Computed values

## cadmium tin gallium oxide CdSnGa4O8 (F-43m, #216)
PBEsol results
calculated minimum direct energy gap: 1.508 eV